Calculated properties

compound, case, functional, remark, mean bond distance of the stretching bonds [Å]
β-Si3N4(0001) with 6.0 NH2/nm² and 6.0 NH/nm², "band of the antisymmetric N-H stretch of weakly hydrogen-bonded NH2 bonded to Hf and Si (the lower in wavenumber of 2 such; one mode per cell) at the reacting site after the step N-HfCl2(NH2)* + NH3 → N-HfCl(NH2)2* + HCl (earlier: HfCl4 binds at N-H and loses Cl as HCl, then NH3 replaces the grafted group's Cl with NH2, releasing HCl), 1.5 nm² cell", rev-vdW-DF2, the product may have lower forms, 1.025
amorphous SiO2 with 4.1 OH per nm², "band of the Si-O stretch of OH bonded to Hf and Si (one mode per cell) at the reacting site after the step O-H* + O-Hf(OH)3* → (O)2Hf(OH)2* + H2O (earlier: HfCl4 binds at O-H and loses Cl as HCl, then H2O replaces the grafted group's Cl with OH, releasing HCl (three times)), 1.5 nm² cell", rev-vdW-DF2, "one small patch, and a learned potential made the glass; the product may have lower forms", 1.674
(-111) facet of monoclinic HfO2 hydroxylated to 2.3 terminal and 2.3 bridging OH sites per nm², "band of the Hf-O stretch of O bonded to Hf and Mo (mixed with the skeletal bend at Mo bonded to five O; the lower in wavenumber of 2 such; 3 modes per cell) at the reacting site after the step O-MoO2Cl* + H2O → O-MoO2(OH)* + HCl (earlier: MoO2Cl2 binds at O-H and loses Cl as HCl), 1.3 nm² cell", PBEsol, the product may have lower forms, 2.209
clean Si(001)-2×1, "band of the Ge-H stretch of GeH bonded to three Si (one mode per cell) at the reacting site after the step NH3(g) → NH2* + H* (at neighbouring atoms of two dimers in one row (bare Ge and bare Ge)), 2.4 nm² cell", rev-vdW-DF2, the product may have lower forms, 1.546